DFT results

| formula | space group | theory | theoretical least direct gap [eV] |
|---|---|---|---|
| BiO$_3$Sb | F$\bar{4}$3m | DFT (PBE) | 3.14 |